First-principles data

formula & symmetry & experiment & functional & energy of formation [eV per atom] \\
\hline
hexagonal CdWN$_{2}$ & #194 & - & DFT-r2SCAN & -0.18 \\
hexagonal SrCuSb & #194 & - & DFT-HSE06 & -0.86 \\
monoclinic PbBiO & #11 & - & rev-vdW-DF2 & -0.74 \\
rhombohedral Tl$_{6}$Si$_{2}$O$_{7}$ & #148 & - & DFT (LDA) & -1.67 \\
Lu2Si2O7 & C2/m & - & DFT-PBEsol & -3.27 \\
InTeCl & Pnnm & - & HSE06+D3 & -0.80 \\
rhombohedral Lu$_{2}$BiSbS$_{6}$ & #146 & - & r2SCAN+D4 & -1.31 \\
Zr2CdTe & Fm-3m & - & DFT-PBEsol & -0.29 \\
monoclinic CsBrClF & #8 & - & DFT-r2SCAN & -1.56 \\
Li7P2Cl & R3m & - & DFT-r2SCAN & -1.00 \\
tetragonal SrHgCl$_{4}$ & #88 & - & r2SCAN+rVV10 & -1.87 \\
orthorhombic ScGaOBr$_{2}$ & #63 & - & r2SCAN+rVV10 & -1.93 \\
tetragonal CaCl$_{2}$F$_{8}$ & #125 & - & DFT-r2SCAN & -1.59 \\
trigonal AsSeI & #156 & - & DFT-r2SCAN & -0.13 \\
alpha-quartz BeF$_{2}$ & - & formation enthalpy = -1026.8 kJ/mol (quartz type, 298 K) & DFT-r2SCAN & -3.50 \\
TlCu2S2 & I4/mmm & - & DFT-r2SCAN & -0.35 \\
rhombohedral Cs$_{5}$AuBi$_{2}$ & #166 & - & r2SCAN+rVV10 & -0.56 \\
monoclinic TlTaBr$_{6}$ & #15 & - & r2SCAN+rVV10 & -1.05 \\
monoclinic TlFeS$_{2}$ & #12 & - & r2SCAN+rVV10 & -0.56 \\
HgMoO4 & I41/amd & - & r2SCAN+D4 & -1.50 \\
tetragonal TlPO$_{2}$F$_{2}$ & #80 & - & DFT-r2SCAN & -2.29 \\
rhombohedral ordered LiBr$_{0.5}$Cl$_{0.5}$ & #166 & - & r2SCAN+D4 & -1.92 \\
Ni4P & P-421c & - & DFT-r2SCAN & -0.27 \\
orthorhombic Cs$_{2}$Hg$_{3}$S$_{4}$ & #72 & - & r2SCAN+rVV10 & -0.75 \\